orthorhombic Cd$_{2}$Ba [Imma], Sr on the Ba site, sublattice concentration 1/8 by vdW-DF3-opt1 => DOS within ~0.4 eV of E$_{F}$ 0.782 states/eV per atom
tetragonal AuFe$_{2}$Hf$_{5}$ [I4/mcm], Nb on the Hf site (14-fold site), sublattice concentration 1/20 by r2SCAN+SOC => DOS within ~0.4 eV of E$_{F}$ 0.833 states/eV per atom
Hf3TiS4Se4 [P-3m1] by rVV10 => DOS within ~0.4 eV of E$_{F}$ 0.196 states/eV per atom
orthorhombic In$_{5}$Sc$_{3}$ [Cmmm] by DFT (r2SCAN) => DOS within ~0.4 eV of E$_{F}$ 0.572 states/eV per atom
tetragonal La$_{4}$SbTe$_{7}$ [P-4m2], neutral La vacancy (next to 9 Te), 24-atom host supercell by DFT (r2SCAN) (remark: doubtful) => DOS within ~0.4 eV of E$_{F}$ 0.359 states/eV per atom
Y2Co2Ga [P4/mbm], neutral Co interstitial, 30-atom cell by DFT (r2SCAN) => DOS within ~0.4 eV of E$_{F}$ 0.731 states/eV per atom, spin polarisation in the vicinity of the Fermi level -29.44 %, total magnetization of the cell 12.77 μ_B, largest on-site spin moment 1.614 μ_B
monoclinic Mo$_{5}$WC$_{3}$ [Cm], neutral W vacancy, 36-atom host supercell by hybrid DFT (HSE06) => DOS within ~0.4 eV of E$_{F}$ 0.387 states/eV per atom
B2 FeCo, Sc on the Co site, 12.5% Sc-doped by WC => DOS within ~0.4 eV of E$_{F}$ 0.836 states/eV per atom, spin polarisation in the vicinity of the Fermi level -55.65 %, total magnetization of the cell 31.84 μ_B, largest on-site spin moment 2.557 μ_B
trigonal HfMnAs$_{2}$ [P-3m1], neutral Mn vacancy, 32-atom host supercell by DFT (PBEsol) => DOS within ~0.4 eV of E$_{F}$ 0.496 states/eV per atom, spin polarisation in the vicinity of the Fermi level -8.98 %, total magnetization of the cell 22.1 μ_B, largest on-site spin moment 3.288 μ_B
orthorhombic AlV$_{3}$N [Cmcm] by AM05 => DOS within ~0.4 eV of E$_{F}$ 0.818 states/eV per atom
Sc3Cu2Ga9 [C2/m] by DFT (r2SCAN) => DOS within ~0.4 eV of E$_{F}$ 0.325 states/eV per atom
orthorhombic LaTiO3 [Pnma] by HISS => DOS within ~0.4 eV of E$_{F}$ 0.278 states/eV per atom
tetrataenite (FeNi) by hybrid DFT (HSE06) => DOS within ~0.4 eV of E$_{F}$ 0.528 states/eV per atom, spin polarisation in the vicinity of the Fermi level -62.64 %, largest on-site spin moment 3.257 μ_B [experiment: Fe0.5Ni0.5 (alloy, Fm-3m): ordered moment 2.6 μB (for Fe, neutron diffraction and magnetometry)]
orthorhombic CuPt$_{3}$La$_{4}$ [Pmm2], neutral native Cu interstitial, 32-atom host supercell by DFT (r2SCAN) => DOS within ~0.4 eV of E$_{F}$ 0.732 states/eV per atom
tetragonal PdRuZr$_{4}$ [P4/mmm], neutral Pd antisite on the Ru site, 24-atom host supercell by r2SCAN+SOC => DOS within ~0.4 eV of E$_{F}$ 0.744 states/eV per atom
tetragonal VTa$_{2}$C$_{2}$Si [I4mm] by r2SCAN-L => DOS within ~0.4 eV of E$_{F}$ 0.411 states/eV per atom
tetragonal Pd$_{6}$NbCa [P4/mmm], neutral Pd vacancy (next to 4 Nb and 8 Pd), 32-atom host supercell by optB88-vdW (remark: doubtful) => DOS within ~0.4 eV of E$_{F}$ 0.378 states/eV per atom
orthorhombic Al$_{4}$Ir$_{3}$Ru$_{3}$Ti$_{2}$ [Imm2] by OFR2 => DOS within ~0.4 eV of E$_{F}$ 0.270 states/eV per atom
cubic Al$_{2}$V$_{3}$C [P4$_{1}$32], Pb on the Al site, sublattice concentration 1/8 by DFT (LDA) => DOS within ~0.4 eV of E$_{F}$ 0.606 states/eV per atom
rhombohedral V$_{2}$Ta$_{3}$Hf$_{2}$C$_{7}$ [R3m], P on the C site (site 3 of 7), 14.3% P-doped by HSE12s => DOS within ~0.4 eV of E$_{F}$ 0.332 states/eV per atom
orthorhombic ordered Hf$_{2.5}$Zr$_{0.5}$CP [Amm2] by hybrid DFT (HSE06) => DOS within ~0.4 eV of E$_{F}$ 0.294 states/eV per atom
orthorhombic Mo$_{3}$Ti$_{5}$N$_{4}$ [Pmm2], Bi on the Mo site (site 1 of 3), sublattice concentration 1/6 by DFT (PBEsol) => DOS within ~0.4 eV of E$_{F}$ 0.648 states/eV per atom
tetragonal Ga$_{4}$Ba [I4/mmm], Pb on the Ga site (4-fold site), sublattice concentration 1/20 by hybrid DFT (HSE06) => DOS within ~0.4 eV of E$_{F}$ 0.214 states/eV per atom
trigonal Hf$_{6}$CN$_{2}$ [P-31m], neutral N vacancy, 27-atom host supercell by r2SCAN+SOC => DOS within ~0.4 eV of E$_{F}$ 0.668 states/eV per atom
Ti5In2Bi [Fmmm] by hybrid DFT (HSE06) => DOS within ~0.4 eV of E$_{F}$ 0.586 states/eV per atom
tetragonal Pd$_{6}$ScLa [P4/mmm] by DFT (PBEsol) => DOS within ~0.4 eV of E$_{F}$ 0.539 states/eV per atom
monoclinic TaBa$_{5}$N$_{4}$F$_{2}$ [Cm] by BEEF-vdW => DOS within ~0.4 eV of E$_{F}$ 0.208 states/eV per atom
monoclinic Ni$_{2}$Pt$_{3}$Co$_{4}$Fe$_{3}$ [Pm], Al on the Ni site (13-fold site), sublattice concentration 1/6 by DFT (r2SCAN) => DOS within ~0.4 eV of E$_{F}$ 0.642 states/eV per atom, spin polarisation in the vicinity of the Fermi level -59.68 %, total magnetization of the cell 56 μ_B, largest on-site spin moment 3.110 μ_B
BaNiGa2 [Cmcm], Ag substituting for Ni, 1 in 8 by HSE12 => DOS within ~0.4 eV of E$_{F}$ 0.390 states/eV per atom
trigonal VZr$_{6}$Sb$_{2}$ [P31m], In on the Sb site, sublattice concentration 1/6 by DFT (r2SCAN) => DOS within ~0.4 eV of E$_{F}$ 0.837 states/eV per atom
tetragonal ordered Zr$_{0.5}$Ti$_{0.5}$N [P4mm], C on the N site (site 1 of 8), 12.5% C-doped by DFT (r2SCAN) => DOS within ~0.4 eV of E$_{F}$ 0.397 states/eV per atom
SrAuZn11 [P-1], neutral Zn vacancy (next to 1 Au, 1 Sr and 12 Zn), 26-atom cell by DFT (PBEsol) => DOS within ~0.4 eV of E$_{F}$ 0.339 states/eV per atom